Calculated properties

- Σ11(113) boundary of iridium with N solute in interstice 1: r2SCAN (our DFT code, on a learned potential's structure, mesh ang: 28, transmission mesh ang: 130) specific resistance 0.939 fΩ m²
- Ru grain boundary on (10-11) with its tightly packed Ru atom replaced by S: r2SCAN (CP2K, on a learned potential's structure, mesh ang: 28, transmission mesh ang: 130) specific resistance 0.768 fΩ m²
- a Σ9(221) grain boundary in Rh with B in hole 1 and N in hole 2 and S in hole 3: r2SCAN (CP2K, on a learned potential's structure, mesh ang: 28, transmission mesh ang: 130) specific resistance 0.787 fΩ m²
- Σ3(112) twin boundary in Ir with S occupying interstitial position 1: LDA (SIESTA, on a learned potential's structure, single-ζ) specific resistance 0.591 fΩ m²
- Σ19 grain boundary in molybdenum with boundary plane (116): LDA (CP2K, unrelaxed, basis: double-ζ polarised, mesh ang: 28, transmission mesh ang: 130) specific resistance 0.848 fΩ m²
- Σ5(310) grain boundary in Mo with S at interstitial site 1 and P at interstitial site 2: LDA (CP2K, on a learned potential's structure, grid ry: 600, mesh ang: 28, transmission mesh ang: 130) specific resistance 1.594 fΩ m²
- Σ3(111) twin boundary in W with Cl occupying interstitial position 3: r2SCAN (our DFT code, on a learned potential's structure, lead ang: 30, mesh ang: 30, transmission mesh ang: 130) specific resistance 2.006 fΩ m²
- Σ3(111) twin boundary in Mo with S occupying interstitial position 1: LDA (CP2K, on a learned potential's structure, mesh ang: 28, transmission mesh ang: 130) specific resistance 1.065 fΩ m²